First-principles data

With OFR2, we obtain for neutral H_i in rhombohedral intermetallic CuInSn [R-3m, no. 166] (24-atom cell) a density of states within about 0.4 eV of the Fermi level of 0.343 states/eV per atom.
With HSE06+D3(BJ), we obtain for Ti_Nb in 1T-NbTe2 (1 in 9) a density of states within about 0.4 eV of the Fermi level of 0.487 states/eV per atom.
With r²SCAN+D3(BJ)-ATM, we obtain for neutral Ag_i in tetragonal intermetallic Mg5LaAg4 [P4/mmm, no. 123] (40-atom cell) a density of states within about 0.4 eV of the Fermi level of 0.371 states/eV per atom.
With HSE12s, we obtain for Pb_As in tetragonal As2 Pd7 Te2 Zn1 [I4/mmm, no. 139] (1 in 4) a density of states within about 0.4 eV of the Fermi level of 0.328 states/eV per atom.